Simulation summary

With r2SCAN, we obtain for a 2D sheet of Sn<sub>3</sub>S<sub>4</sub>Se<sub>2</sub> (remark: doubtful) a mean electron effective mass of 0.35 electron masses. With HSE06, we obtain for SnMoS<sub>2</sub>Se<sub>2</sub> in #6 (remark: doubtful: it includes the strain energy of another functional's geometry) a formation energy of -0.35 eV per atom. With AM05, we obtain for Pd a density of states within about 0.2 eV of the Fermi level of 2.222 states/eV per atom and a mean Fermi velocity of 2.984 10⁵ m/s. Calculations on Ba3NiRu2Ir3As6 in F222 (+1.2% biaxial strain in the (100) plane) with HSE06 yield a volume of 21.5 Å³ per atom. Calculations on Zr4HfVN6 in C2/m with r2SCAN yield a mean distance from the V site to its 4 nearest neighbours of 1.990 Å. With PBEsol, we obtain for Fe<sub>2</sub>CrCSn in #123 (+2% (001) biaxial strain) (remark: doubtful) a magnetocrystalline anisotropy (positive for an easy axis) of 0.015 meV/atom and a magnetocrystalline anisotropy per volume (positive for an easy axis) of 0.204 MJ/m³. With PBEsol, we obtain for YbCo<sub>2</sub>Ga<sub>2</sub> in #139 (-2% (001) biaxial strain) a volume of 15.3 Å³ per atom. Calculations on BeCu<sub>2</sub>PbTe<sub>4</sub> in #40 with HSE06 yield a theoretical band gap of 0.00 eV. With MACE-MPA-0 (machine-learned potential), we obtain for V<sub>4</sub>Fe<sub>7</sub>RhSi<sub>4</sub> in #215 a volume of 11.2 Å³ per atom. With HSE06, we obtain for ScAl6GaN8 in P3m1 (+2.4% uniaxial strain along [0001]) a theoretical band gap of 3.72 eV. With SG4, we obtain for chalcopyrite AgGaS<sub>2</sub> in #122 (+0.8% (100) biaxial strain) a hole mass (harmonic mean over directions) of 0.410 m_e. With GFN1-xTB (tight binding), we obtain for PbSi3C2Ge2 in P-4m2 a volume of 17.2 Å³ per atom.